* orthorhombic Al2BiSbO8 (space group No. 65), (100) facet, 9.6 Å slab: r2SCAN+rVV10 work function 7.08 eV
* tetragonal Mg2PdSn2 (space group No. 141), (101) facet, 9.1 Å slab: r2SCAN+rVV10 work function 3.85 eV